Computed values

Q: What does vdW-DF-C09 give for the (10-10) surface of Pb2CdSe3 (P-3m1) (3.6 Å film) (remark: doubtful: it includes the strain energy of another functional's geometry)?
A: The surface energy is 0.64 J/m2.

Task: estimate the hybrid DFT (HSE06) result for trigonal BaBi$_{2}$O$_{6}$(11-20) surface (P-31m) (5.6 Å thick).
Answer: surface energy 0.79 J/m2

Task: estimate the GAM result for hexagonal YPt$_{2}$Al(10-10) surface (P6$_{3}$/mmc) (11.2 Å thick) (remark: doubtful: it includes the strain energy of another functional's geometry).
Answer: surface energy 1.67 J/m2

Q: What does r2SCAN+D3(BJ)-ATM give for orthorhombic Ta$_{5}$Pt(010) surface (Cmmm) (13.5 Å thick)?
A: The surface energy is 3.32 J/m2.